First-principles data

AgNiBa2As2 [P-6m2] by PET-OMat-S (machine-learned potential) → bulk modulus 50 GPa
Ga5AgS4Se4 [P-42m] by PBEsol → bulk modulus 41 GPa
Sr2AgAuCu2Si4 [C222] by HSE06 → bulk modulus 84 GPa
Al3RhMg2 [P6_3/mmc] by PBEsol → bulk modulus 96 GPa
Ba2CsO6I [R3] by PBEsol → bulk modulus 44 GPa
Al2Cu2Pd2ZrHf [P-4m2] by PET-OMAD-S (machine-learned potential) → bulk modulus 143 GPa
GaLaCa2N [P4/mmm] by PET-MAD-S 1.6 (machine-learned potential) → bulk modulus 61 GPa
InY3O [Pm-3m] by SG4 → bulk modulus 88 GPa
AuK4Br2Cl [P2/m] by PBEsol → bulk modulus 15 GPa
RuYLa2Sr [P4/mmm] by PBEsol → bulk modulus 43 GPa
Zn4PdHf [P6/mmm] by MACE-MPA-0 (machine-learned potential) → bulk modulus 111 GPa
YAuSi [P-6m2] by r2SCAN (remark: doubtful: it relaxed to a cell whose proportions differ from the given one's by over 8%) → bulk modulus 105 GPa
Zn2SrP2 [I4/mmm] by PBEsol → bulk modulus 64 GPa
ZnCd2Mg3Se6 [P3m1] by PBEsol → bulk modulus 51 GPa
Ni2CoPt6Zn3 [C2/m] by PBEsol → bulk modulus 222 GPa
SrSi2 (strontium disilicide) [P4_332] by PET-OMAD-S (machine-learned potential) → bulk modulus 58 GPa [observed: bulk modulus 50.3 GPa (SrSi2 type)]